First-principles data

α-cristobalite SiO2(101) with 4.9 single silanols per nm², band of the symmetric C-H stretch of CH3 bonded to two Al (one mode per cell) at the reacting site after the step O-SiMe3* + Al2Me6 → O-Al2Me5* + SiMe4 (earlier: SiMe3(NMe2) binds at O-H and loses NMe2 as HNMe2), 1.6 nm² cell by DFT (PBEsol) (remark: the product may have lower forms) => mean length of the stretching bonds 1.106 Å
(001) face of silicon (2×1 structure, rest of the surface covered with H), band of the antisymmetric Si-H stretch of SiH3 bonded to Si (2 modes per cell) at the reacting site after the step SiH3Cl(g) → SiH3* + Cl* (at the two atoms of one dimer (bare Si and bare Si)), lateral cell size 2.4 nm² by DFT (PBEsol) (remark: the product may have lower forms) => mean length of the stretching bonds 1.499 Å
bare Ru(0001) surface, band of the Al-O stretch of O bonded to Al, C and Ru (one mode per cell) at the reacting site after the step AlMe2(OiPr) → AlMe(OiPr)* + Me*, lateral cell size 1.0 nm² by rev-vdW-DF2 (remark: the product may have lower forms) => mean length of the stretching bonds 1.821 Å